Within DFT (PBEsol), the point defect Cu<sub>Cd</sub> (next to 1 S and 3 Te) in CdZn<sub>3</sub>S<sub>3</sub>Te in P3m1, #156 (1 in every 6 substituted) is found to have a substitution energy of -0.35 eV.

Within r2SCAN+SOC, the point defect Mg<sub>Sc</sub> in ScHfSb in P4/nmm, #129 (1 in every 8 substituted) (remark: doubtful: it includes the strain energy of another functional's geometry) is found to have a substitution energy of 0.97 eV.

Within HSE06 hybrid DFT, W substituting for Ti (5-fold site) in Ti4N3 in Cmmm (1 in 16) is found to have a substitution energy of 3.11 eV.

Au substituting for Zn (site 4 of 5) in Sr2PtZn7 in C222 (1 in 21) was studied in vdW-DF2 (remark: doubtful: it includes the strain energy of another functional's geometry), where its substitution energy equals -0.71 eV.

Within DFT (PBEsol), Sn substituting for P in CsNaCuP in P21/m (1 in 8) is found to have a substitution energy of 1.69 eV.

Within PET-OMat-S (machine-learned potential), the point defect Br<sub>Te</sub> in La<sub>2</sub>NTe in Cccm, #66 (1 in every 8 substituted) is found to have a substitution energy of -0.09 eV.

Within TM, the point defect Fe<sub>Sc</sub> in Sc<sub>2</sub>C (discandium carbide) in P-3m1, #164 (1 in every 18 substituted) is found to have a substitution energy of 1.70 eV.

The point defect Zr<sub>Nb</sub> in orthorhombic potassium niobium oxide (1 in every 8 substituted) was studied in DFT (PBEsol), where its substitution energy equals 0.38 eV.